Calculated properties

- PbSnPo₂ (space group R3̄m), (112̄0) slab, 4.6 Å thick film: HISS (remark: doubtful: it includes the strain energy of another functional's geometry) surface energy 0.16 J/m2
- Ag₂Cu₃Al₂ (space group C2/m), (001) slab, 6.9 Å thick film: MACE-MPA-0 (machine-learned potential) surface energy 0.93 J/m2